Ba2GdWO6 [I4/mmm] | PBE+U | a: 6.108 Å | c lattice constant: 8.482 Å